Computed values

Formula	Symmetry	Case	Functional	Result
PdPt3Sn8	Pm-3m	-	PET-MAD-S 1.6 (machine-learned potential)	transverse wave speed cT in a polycrystalline solid 1.467 km s⁻¹; Debye temperature from elastic constants 173.8 K
Al3 As4 In4 Sb3	Imm2	neutral arsenic-site vacancy (site 3 of 4), 28-atom cell	r²SCAN	mean radial shift ⟨Δr⟩ of the defect's first neighbours (negative if inward) -0.175 Å; displacement d_max of the most displaced host atom 0.961 Å